Computed values

* (101) face of alpha-cristobalite SiO2 carrying 4.9 hydroxyls per square nanometre as single silanols, O atom (in C2H8HfInO3; bonded to H and Hf; accepting an H bond from O) of the adsorbed product of the step Hf-O-H* + InMe3 → Hf-O-InMe2* + CH4 (earlier: HfCl4 binds at O-H and loses Cl as HCl, then H2O replaces the grafted group's Cl with OH, releasing HCl (three times)), coverage 0.61 × 10¹⁴ cm⁻²: r²SCAN+rVV10 (remark: the product may have lower forms) oxygen–hydrogen bond length 0.96 Å, oxygen–hafnium bond length 1.99 Å, d(H···A) of the H-bond accepted from O 1.89 Å, z coordinate relative to the highest non-hydrogen atom of the slab without adsorbate 1.6 Å